optB88-vdW//rev-vdW-DF2 predicts that the reaction Cu(acac)2(g) + 4 Al(CH3)3(g) → CuAl2(s) + 2 Al(acac)(CH3)2(g) + 8 CH3(g) (acac: acetylacetonate) (remark: this method missed its lab check, putting depositions too far uphill) has a ΔE_el for the reaction of 8.60 eV, a Gibbs reaction energy at 200 °C, all gases at 1 bar each of 5.03 eV, a Gibbs reaction energy at 300 °C, all gases at 1 bar each of 4.42 eV and a Gibbs reaction energy at 400 °C, all gases at 1 bar each of 3.81 eV.

RPBE//rev-vdW-DF2 gives the reaction Ru(dmpd)2(g) + 1/2 CH3OH(g) → Ru(s) + 2 Hdmpd(g) + 1/2 CO(g) (Hdmpd: 2,4-dimethyl-1,3-pentadiene, dmpd: 2,4-dimethylpentadienyl) (remark: this method missed its lab check, putting depositions too far uphill) a ΔE_el for the reaction of -1.02 eV, a Gibbs reaction energy at 200 °C, all gases at 1 bar each of -2.24 eV, a Gibbs reaction energy at 300 °C, all gases at 1 bar each of -2.48 eV and a Gibbs reaction energy at 400 °C, all gases at 1 bar each of -2.73 eV.

RPBE//rev-vdW-DF2 gives the deposition of ZrSi2(s) from ZrI4(g) and 8 SiH3Cl(g), releasing 4 SiCl2(g), 2 SiI2(g) and 12 H2(g) (remark: this method missed its lab check, putting depositions too far uphill) a ΔE_el for the reaction of 8.24 eV, a Gibbs reaction energy at 200 °C, all gases at 1 bar each of 2.38 eV, a Gibbs reaction energy at 300 °C, all gases at 1 bar each of 1.30 eV and a Gibbs reaction energy at 400 °C, all gases at 1 bar each of 0.20 eV.

RPBE//rev-vdW-DF2 predicts that the reaction Sc(N(CH3)2)3(g) + 3/2 Si2Cl6(g) → ScSi(s) + 2 SiCl4(g) + 3 CH3NCH2(g) + H2(g) + HCl(g) (remark: this method missed its lab check, putting depositions too far uphill) has a ΔE_el for the reaction of 2.93 eV, a Gibbs reaction energy at 200 °C, all gases at 1 bar each of -0.45 eV, a Gibbs reaction energy at 300 °C, all gases at 1 bar each of -1.04 eV and a Gibbs reaction energy at 400 °C, all gases at 1 bar each of -1.64 eV.

rev-vdW-DF2 predicts that the reaction 2/3 Al(CH3)3(g) + MoO2I2(g) → Mo(s) + 2/3 AlI3(g) + 2 CO(g) + 3 H2(g) (remark: this method missed its lab check, putting depositions too far uphill) has a ΔE_el for the reaction of 2.93 eV, a Gibbs reaction energy at 200 °C, all gases at 1 bar each of 0.07 eV, a Gibbs reaction energy at 300 °C, all gases at 1 bar each of -0.40 eV and a Gibbs reaction energy at 400 °C, all gases at 1 bar each of -0.88 eV.

RPBE//rev-vdW-DF2 gives the reaction 1/2 [Cu(iPr-amd)]2(g) + 1/2 H2O2(g) → Cu(s) + CH3CH(CH3)NC(CH3)NC(CH3)CH3(g) + H2O(g) (iPr-amd: N,N'-diisopropylacetamidinate) (remark: this method missed its lab check, putting depositions too far uphill) a ΔE_el for the reaction of -1.53 eV, a Gibbs reaction energy at 200 °C, all gases at 1 bar each of -2.53 eV, a Gibbs reaction energy at 300 °C, all gases at 1 bar each of -2.72 eV and a Gibbs reaction energy at 400 °C, all gases at 1 bar each of -2.91 eV.

r2SCAN+rVV10//rev-vdW-DF2 predicts that the reaction W(C6H6)2(g) + 15/2 O2(g) → W(s) + C6H6(g) + 6 CO2(g) + 3 H2O(g) (remark: this method missed its lab check, putting depositions too far uphill) has a ΔE_el for the reaction of -33.16 eV, a Gibbs reaction energy at 200 °C, all gases at 1 bar each of -33.89 eV, a Gibbs reaction energy at 300 °C, all gases at 1 bar each of -34.09 eV and a Gibbs reaction energy at 400 °C, all gases at 1 bar each of -34.29 eV.

optB88-vdW//rev-vdW-DF2 predicts that the reaction Ti(C6H6)2(g) + 2 SiHCl3(g) → TiSi(s) + 2 C6H6(g) + SiCl4(g) + 2 HCl(g) (remark: this method missed its lab check, putting depositions too far uphill) has a ΔE_el for the reaction of 0.19 eV, a Gibbs reaction energy at 200 °C, all gases at 1 bar each of -0.97 eV, a Gibbs reaction energy at 300 °C, all gases at 1 bar each of -1.21 eV and a Gibbs reaction energy at 400 °C, all gases at 1 bar each of -1.44 eV.

optB88-vdW//rev-vdW-DF2 predicts that the reaction 45/13 ZrAl3(s) + Al(CH3CH(CH2)CH3)3(g) → 37/13 Al4C3(s) + 45/13 ZrC(s) + 27/2 H2(g) (remark: this method missed its lab check, putting depositions too far uphill) has a ΔE_el for the reaction of -0.81 eV, a Gibbs reaction energy at 200 °C, all gases at 1 bar each of -10.34 eV, a Gibbs reaction energy at 300 °C, all gases at 1 bar each of -11.68 eV and a Gibbs reaction energy at 400 °C, all gases at 1 bar each of -13.07 eV.

r2SCAN+rVV10//rev-vdW-DF2 gives the reaction 3 Cu(P(CH3)3)Cp(g) + 4 Al(CH3)3(g) → Cu3Al(s) + 3 AlCp(g) + 3 P(CH3)3(g) + 12 CH3(g) (remark: this method missed its lab check, putting depositions too far uphill) a ΔE_el for the reaction of 20.62 eV, a Gibbs reaction energy at 200 °C, all gases at 1 bar each of 12.58 eV, a Gibbs reaction energy at 300 °C, all gases at 1 bar each of 11.17 eV and a Gibbs reaction energy at 400 °C, all gases at 1 bar each of 9.78 eV.

r2SCAN+rVV10//rev-vdW-DF2 gives the reaction 11/2 Al(N(CH3)2)3(g) + Ni(CH2CHCH2)Cp(g) → NiAl3(s) + 5/2 AlCp(g) + 12 CH3NCH2(g) + 9/2 HCN(g) + 16 H2(g) (remark: this method missed its lab check, putting depositions too far uphill) a ΔE_el for the reaction of 33.38 eV, a Gibbs reaction energy at 200 °C, all gases at 1 bar each of 9.37 eV, a Gibbs reaction energy at 300 °C, all gases at 1 bar each of 5.32 eV and a Gibbs reaction energy at 400 °C, all gases at 1 bar each of 1.24 eV.

RPBE//rev-vdW-DF2 predicts that the reaction Pt(MeCp)(CH3)3(g) + 26 O3(g) → Pt(s) + 9 CO2(g) + 26 O2(g) + 8 H2O(g) (remark: this method missed its lab check, putting depositions too far uphill) has a ΔE_el for the reaction of -92.43 eV, a Gibbs reaction energy at 200 °C, all gases at 1 bar each of -102.75 eV, a Gibbs reaction energy at 300 °C, all gases at 1 bar each of -105.00 eV and a Gibbs reaction energy at 400 °C, all gases at 1 bar each of -107.20 eV.